DFT results

According to LAK on r²SCAN geometries, an In atom (neighbours O at 2.06, 2.13, 2.13, 2.14 and 2.19 Å; nearest metal In at 3.13 Å; 2.26 Å from the defect) at an O vacancy (charge +2; the missing O was bonded to 2 In and 1 Ga; nearest metals Ga at 2.1 Å, In at 2.2 Å, In at 2.3 Å, In at 3.2 Å and Zn at 3.3 Å) in amorphous In-Ga-Zn oxide (In:Ga:Zn = 3:1:1) (remark: such values missed their lab check, which had only other elements; a learned potential made the glass; includes a lasting rearrangement of the glass) has a ¹¹⁵In quadrupole coupling C_Q (eQV_zz/h) of 296 MHz and a η (EFG) of 0.54.
According to r2SCAN meta-GGA, an In atom (bonded to 6 O at 2.05 to 2.33 Å) in amorphous In-Zn oxide (In:Zn = 5:1) (defect-free, quenched sample 7) (remark: such values missed their lab check, which had only other elements; a learned potential made the glass; the sign means little, as η is near 1) has a ¹¹⁵In quadrupole coupling C_Q (eQV_zz/h) of 162 MHz and a η (EFG) of 0.99.
At the HSE06 on r²SCAN geometries level, an In atom (with a share of the trapped electrons; neighbours O at 2.09, 2.25 and 2.32 Å; H at 2.21 Å; nearest metal In at 2.88 Å; 1.92 Å from the defect) at an O vacancy with one H 2.5 Å away (charge -1; as H on metal; the missing O was bonded to 3 In; the metals nearest to the vacant site are In at 1.9 Å, In at 2.2 Å, In at 2.4 Å, In at 2.5 Å and Ga at 3.6 Å) in a-In–Ga–Zn–O with cation ratio In:Ga:Zn = 5:1:6 (remark: such values missed their lab check, which had only other elements; a learned potential made the glass; it may ionize in a larger cell; metals trap two of the electrons, and in HSE06 such forms are almost never as stable as charge +1; includes a lasting rearrangement of the glass) shows a ¹¹⁵In quadrupole coupling C_Q (eQV_zz/h) of -392 MHz and a η (EFG) of 0.51.
At the LAK on r²SCAN geometries level, an In atom (bonded to 6 O; 3.29 Å from the defect) at interstitial H (charge -1; as a hydroxyl; nearest metals Ga at 2.6 Å, In at 2.7 Å, In at 2.9 Å, In at 2.9 Å and Ga at 2.9 Å) in non-crystalline In-Ga oxide of metal composition In:Ga = 1:1 (remark: such values missed their lab check, which had only other elements; a learned potential made the glass; metals trap two of the electrons, and in HSE06 such forms are almost never as stable as charge +1) shows a ¹¹⁵In quadrupole coupling C_Q (eQV_zz/h) of 245 MHz.
According to LAK on r²SCAN geometries, an In atom (bonded to 6 O; 3.93 Å from the defect) at interstitial H (charge -1; as H on metal; nearest metals Zn at 1.8 Å, In at 2.0 Å, Zn at 2.0 Å, Ga at 3.1 Å and Zn at 3.6 Å) in amorphous In-Ga-Zn oxide (In:Ga:Zn = 1:3:2) (remark: such values missed their lab check, which had only other elements; a learned potential made the glass; usually not the lowest form at this charge; includes a lasting rearrangement of the glass) has a ¹¹⁵In quadrupole coupling C_Q (eQV_zz/h) of 208 MHz.
At the HSE06 on r²SCAN geometries level, an In atom (bonded to 4 O and 1 H; to 5 O without the defect; 2.03 Å from the defect) at an O vacancy with one H 2.3 Å away (charge -1; as H on metal; the missing O was bonded to 4 In; the metals nearest to the vacant site are Ga at 1.6 Å, In at 2.2 Å, In at 2.3 Å, In at 2.6 Å and In at 3.7 Å) in non-crystalline In-Ga oxide of metal composition In:Ga = 3:1 (remark: such values missed their lab check, which had only other elements; a learned potential made the glass; it may ionize in a larger cell; metals trap two of the electrons, and in HSE06 such forms are almost never as stable as charge +1) shows a ¹¹⁵In quadrupole coupling C_Q (eQV_zz/h) of 303 MHz.
According to r2SCAN meta-GGA, an In atom (bonded to 6 O at 2.10 to 2.60 Å) in non-crystalline In-Ga oxide of metal composition In:Ga = 2:1 (defect-free, quenched sample 3) (remark: such values missed their lab check, which had only other elements; a learned potential made the glass) has a ¹¹⁵In quadrupole coupling C_Q (eQV_zz/h) of 117 MHz and a η (EFG) of 0.46.
At the r2SCAN meta-GGA level, an In atom (bonded to 6 O; to 7 O without the defect; 2.25 Å from the defect) at an O vacancy (charge 0; the missing O was bonded to 3 In and 1 Zn; nearest metals In at 1.8 Å, Zn at 2.1 Å, In at 2.3 Å, In at 2.3 Å and Ga at 3.3 Å) in amorphous In-Ga-Zn oxide (In:Ga:Zn = 2:1:1) (remark: such values missed their lab check, which had only other elements; a learned potential made the glass; the sign means little, as η is near 1) shows a ¹¹⁵In quadrupole coupling C_Q (eQV_zz/h) of 225 MHz and a η (EFG) of 0.95.